DFT results

Within HSE, Br6CoSn (C2/c) is found to have a calculated 1L band gap of 2.88 eV.

Within r²SCAN, the (010) facet of Ni3Sn (Pmmn) (NiSn termination above 2 Ni) is found to have an E_vac − EF of 4.26 eV.

The (100) facet of Li23Sr6 (Fm-3m) (4 Li termination above 4 Li and Sr) was studied in r²SCAN, where its E_vac − EF equals 2.98 eV.

N6Sc5Ti (C2/m) was studied in r²SCAN, where its calculated energy band gap equals 0.00 eV.

Li on Zn's site in ZnMo2O7 (P21) was studied in r²SCAN with HSE06 band edges, where its (+1/0) thermodynamic transition level above the valence band edge equals 1.11 eV, its (+1/0) thermodynamic transition level below the conduction band edge equals 3.74 eV, its (0/-1) thermodynamic transition level above the valence band edge equals 1.26 eV and its (0/-1) thermodynamic transition level below the conduction band edge equals 3.59 eV.

Within r²SCAN with HSE06 band edges, a sulfur dopant on a carbon site in 3C-carborundum (F-43m) (at the chemical potential limit most favorable to the defect) (remark: further charges may be stable) is found to have a defect formation energy ΔHD,q (q = +2, EF = EV) of -0.79 eV and a defect formation energy ΔHD,q (q = +1, EF = EV) of 1.22 eV.

Within HSE, a complex of a carbon dopant on an aluminum site and a nitrogen dopant on an oxygen site in sapphire (aluminum(III) oxide) (remark: C_Al–N_O(+4) has rearranged away from the named sites) is found to have a total magnetization for charge state q = +4 of 0 μ_B.

The (110) facet of zinc tin diphosphide (P-4m2) (half a plane of P termination above ZnSn) was studied in r²SCAN, where its calculated surface electronic gap equals 0.54 eV.

Within r²SCAN+rVV10, the (130) surface of Bi3InS6 (Cmc21) (ending in S over BiS, from the bulk band edges) is found to have an E_vac − E_CBM of 4.15 eV.

Within PBE0, Zn on In's site next to a vacancy of In in bixbyite In2O3 (Ia-3) (remark: the host may rearrange around Zn_In–v_In(+1); the host may rearrange around v_In(+1)) is found to have an E_bind (Zn_In× + V_In• -> (Zn_In-V_In)•, energy released on pairing) of 1.30 eV.

Within r²SCAN+rVV10 with HSE06 band edges, a vacancy on the magnesium sublattice in Bi2Mg2Sr (P-3m1) (at the chemical potential limit most favorable to the defect) is found to have a defect formation energy ΔHD,q (q = +2, EF = EV) of 2.38 eV, a defect formation energy ΔHD,q (q = 0, EF = EV) of 1.99 eV, a defect formation energy ΔHD,q (q = -1, EF = EV) of 2.01 eV and a defect formation energy ΔHD,q (q = -2, EF = EV) of 2.09 eV.

Within r²SCAN, the (11-20) facet of O12S3TiZn (R3c) (3 O termination above O, S and S2O3) is found to have a surface energy γ of 0.54 J m-2.

A fluorine dopant on an oxygen site in tetragonal lithium metaborate was studied in r²SCAN with HSE06 band edges (remark: further charges may be stable), where its ZPL for capture of a valence-band hole (initial charge state -1) equals 6.60 eV, its Franck–Condon relaxation energy on hole trapping by the -1 charge state equals 3.30 eV, its mean energy of the phonons coupled to hole capture by a centre of charge -1 equals 96 meV, its classical hole capture barrier (q = -1) equals 0.83 eV, its free-to-bound emission peak (radiative hole capture, initial q = -1) equals 3.30 eV and its luminescence band width at room temperature for capture of a hole by the defect with charge -1 equals 1.36 eV.

A neutral vacancy on the scandium sublattice in rock-salt scandium monoselenide (Fm-3m) (scandium-rich environment) was studied in r²SCAN, where its unrelaxed formation energy E_f equals 0.42 eV and its ΔM_tot equals 0.0 μ_B.

The (01-12) facet of CoF6Pt (R-3) (F termination above 2 F, from the bulk band edges) was studied in HSE, where its ionisation energy equals 9.16 eV.

A praseodymium dopant on a bismuth site in B4BaBi2O10 (P2_1/c) (Wyck. 4e, frac. coords [0.48, 0.18, 0.62]) was studied in r²SCAN with HSE06 band edges (remark: further charges may be stable), where its zero-phonon transition energy for electron capture by the q = +1 defect equals 3.88 eV, its relaxation energy for electron capture in charge state +1 equals 1.20 eV, its average phonon energy ⟨ħω⟩ for electron trapping at a defect of charge +1 equals 73 meV, its lower bound on the Huang–Rhys factor S for electron capture in charge state +1 equals 16.4, its classical barrier for electron capture by multiphonon emission at a center of charge +1 equals 1.50 eV and its peak emission energy Eem for electron capture at charge +1 (if radiative) equals 2.68 eV.